DFT results

Formula	Space group	System	Method	Remark	Result
rhombohedral Mn₂Co₄InSn (112̄0) surface	R3̄m	-	r²SCAN	-	work function Φ 4.54 eV
triclinic Hg₁₁ZnS₁₂ (001) surface	P1	-	r²SCAN	may be polar	E_surf 0.23 J/m^2
monoclinic NaAg₃Bi₂Ni₄V₆O₂₄	C2/c	-	r2SCAN+U	the magnetic order is undecided	magnetic moment 0.00 Bohr magnetons per atom
Hf3Al4C6	R-3m	-	r²SCAN	-	plasma frequency anisotropy ω_p,mid/ω_p,max along the principal axes 1; flat-surface absorptance averaged over the solar spectrum 63 %; T_vis (daylight, 10 nm thick film) 56 %; plasmonic quality factor −ε_1/ε_2 at 633 nm 0.00; R(633 nm) 35 %; ΔR between polarizations at 633 nm 1 points
tetragonal ordered Mg₀.₇₅Zn₀.₂₅O	I4/mmm	temperature: 300	Boltzmann equation in PET-MAD, on a structure that the potential relaxed and DFT didn't	-	proportion of lattice thermal conductivity due to interband phonon tunnelling at 300 K (Boltzmann transport, machine-learned interatomic potential) 3.58 %; MLIP-BTE ratio of four-phonon to total scattering for heat-conducting modes at T = 300 K 6.7 %; thermal-conductivity-weighted median phonon mean free path at 300 K from the BTE with a machine-learning interatomic potential 111.8 nm; lattice contribution to the a-axis thermal conductivity at 300 K (MLFF + BTE) 20.09 W m⁻¹ K⁻¹; κ_L along b at 300 K (BTE, MLIP) 20.09 W m⁻¹ K⁻¹; κ_ph ∥ c (300 K, BTE, ML potential) 17.88 W m⁻¹ K⁻¹
triclinic PbThMo₁₀Re₂Se₄S₁₂	P1̄	-	r²SCAN	-	bulk elastic modulus 91 GPa
orthorhombic ZnBe₂Se₃	Imm2	-	r2SCAN+rVV10	-	density 4.74 g/cc; E_hull (compound itself excluded from the hull) 13 meV per atom; energy of cohesion 3.82 eV atom⁻¹
monoclinic Sb₄BO₆(BO₃)	P2₁	-	HSE06	-	magnetic moment 0.00 Bohr magnetons per atom
trigonal W₄ReN₃	P3m1	-	Meep, on r2SCAN	-	wire-grid polarizer extinction ratio at 365 nm 46.1 dB; TM transmittance of the wire-grid polarizer at 365 nm 61 %
rhombohedral Sc₂Mg₆N	R3̄m	-	r²SCAN	the magnetic order is undecided	magnetic moment 0.09 Bohr magnetons per atom
triclinic CoCr₃RhO₁₂	P1̄	-	r2SCAN+U	-	magnetic moment 0.24 Bohr magnetons per atom
rhombohedral TlCuF₆	R3̄	-	r2SCAN+U	-	G 25 GPa; Young's modulus (Y) 62 GPa